Calculated properties

## TiSn3O8 (R-3)
PBE results
volume: 11 Å³/atom

## ThCr2Si2-type KNi2Se2 (I4/mmm), neutral Ni vacancy, 25-atom cell, from the pure elements
LDA results
remark: doubtful: it includes the strain energy of another functional's geometry
defect formation energy: 0.2 eV

## Cs2PbSnI5Br (Pmmm)
SevenNet-l3i5 (machine-learned potential) results
bulk modulus: 19 GPa

## Hg2ZnS2Se(11-20) surface (P3m1), t_film = 4.2 Å
r²SCAN+D3(BJ)-ATM results
electron affinity: 4.1 eV

## YThNi4B4C2 (Cmmm)
r2SCAN results
mean distance from Y to its 4 nearest neighbours: 2.552 Å

## SiSSe (P1), point defect P(Se) (site 1 of 4), x_P = 25%
HSE06@PBE results
theoretical gap between filled and empty levels: 1.306 eV
net spin moment of the cell: 1 μB
largest spin moment on one atom: 0.259 μB

## MnFeNi (P3m1), neutral point defect Vac(Ni), 27-atom supercell, referenced to the pure elements
PET-OMat-S (machine-learned potential) results
defect formation energy: 1.9 eV

## Ni6TlAlN2 (P4/mmm), point defect Zn(Ni) (12-fold site), x_Zn = 16.7%
PBEsol results
lattice constant a: 3.678 Å
lattice constant c: 8.563 Å
mean distance from the doped site to its 2 nearest neighbours: 2.034 Å
change in volume per atom: 6.471 %

## Zn3AlGaO6 (R3m), neutral point defect Zn(i), 33-atom supercell
PBEsol results
theoretical widest gap near the Fermi level: 1.090 eV
theoretical gap between filled and empty levels: 1.090 eV

## TaNbTe8 (P422)
r2SCAN results
transverse speed of sound in a polycrystal: 1.840 km/s
elastic Debye temperature: 195.4 K

## SnSSe (P-3m1), point defect Ta(Sn), x_Ta = 12.5%
B3LYP results
theoretical gap between filled and empty levels: 0.000 eV

## PbBr2 (lead(II) bromide) (P63mc), atomically thin sheet, 2-layer
rev-vdW-DF2 results
mean distance to the nearest neighbour: 3.057 Å
height between the outermost atoms: 9.768 Å
mean spacing of the layers: 6.361 Å

## 2H-molybdenum disulphide (P63/mmc), point defect P(S), 1-in-16 doping, with +1% equibiaxial strain parallel to (0001)
LDA results
remark: doubtful: it includes the strain energy of another functional's geometry
substitution energy: 1.7 eV

## ordered Ta0.4Nb0.6N(100) surface (C2), t_film = 10.3 Å
TPSS results
theoretical band gap: 0.0 eV

## zinc-blende indium phosphide, point defect Pb(In), site fraction 1/27
SevenNet-l3i5 (machine-learned potential) results
substitution energy: 1.0 eV

## TiMoN2 (P-6), point defect Bi(Mo) (site 1 of 3), site fraction 1/9
SevenNet-l3i5 (machine-learned potential) results
substitution energy: 4.3 eV